Crystal & Space group & System & Method & Remark & Result & measured \\
\hline
Be12Ti & I4/mmm & - & GGA-PBEsol & - & density 2.324 g/cm³; mean distance to the nearest neighbour 2.162 Å & density = 2.28 g/cm³ (ceramic) \\
TiFe$_{3}$Co$_{2}$ & Cmmm & (010)-plane biaxial strain: -1% & EAM (force field) & - & volume 12.0 Å³ per atom & - \\
Pt$_{3}$SSe$_{3}$Te$_{2}$ & P3m1 & (0001)-plane biaxial strain: +1.5% & DFT-LDA & doubtful & density of states within about 0.2 eV of the Fermi level 0.310 states/eV per atom & - \\
TiTaRuCo$_{5}$ & Pmm2 & (100) plane strained biaxially by +2%, remaining dimensions unchanged & r2SCAN meta-GGA & - & density of states within about 0.2 eV of the Fermi level 1.003 states/eV per atom; energy relative to the unstrained cell 15.69 meV/atom; mean in-plane stress, positive in tension 10.41 GPa & - \\
rock-salt MgSe & Fm-3m & - & HSE06@PBE & - & computed band gap 2.67 eV & MgSe (zinc blende, F-43m): band gap = 4.05 eV (300 K) \\
Ag$_{3}$CuNi$_{2}$Sn$_{2}$ & P$\bar{4}$m2 & -0.8% axial strain in the [100] direction & GGA-PBE & - & density of states within about 0.2 eV of the Fermi level 0.449 states/eV per atom; energy relative to the unstrained cell 0.187 meV/atom; uniaxial stress, positive in tension -0.330 GPa & - \\
V$_{2}$FeSi & Fm$\bar{3}$m & - & LDA (VWN) & not the ground state & computed band gap 0.00 eV & - \\
Cd$_{2}$Mn$_{3}$O$_{8}$ & C2/m & (010)-plane biaxial strain: +3% & PET-OMat-S (machine-learned potential) & - & energy relative to the unstrained cell 15.76 meV/atom; mean in-plane stress, positive in tension 6.834 GPa & - \\